First-principles data

According to DFT (r2SCAN), an H atom (of a hydroxyl; nearest O at 0.975 and 2.32 Å; its O has Zn at 2.08 Å (which has 4 O), In at 2.20 Å (5 O), In at 2.21 Å (6 O)) at interstitial H (charge -1; as a hydroxyl; nearest metals In at 2.5 Å, Zn at 2.5 Å, In at 2.8 Å, Ga at 2.9 Å and In at 3.0 Å) in a-InGaZnO4 at a low density of 4.75 g/cm³ (remark: such values missed their lab check, which had only other elements; a learned potential made the glass; metals trap two of the electrons, and in HSE06 such forms are almost never as stable as charge +1) has a C_Q(²H) of 0.270 MHz and an EFG asymmetry parameter η of 0.04.